First-principles data

Zn8S7Se (space group Pm), -1.5% uniaxial strain along [010]; PET-MAD-S 1.6+D3(BJ) (machine-learned potential); volume per atom 20 Å^3/atom
monoclinic NbTa2N3 (space group Cm, No. 8), -2% biaxial strain in the (001) plane; SevenNet-0 (machine-learned potential); volume per atom 11 Å^3/atom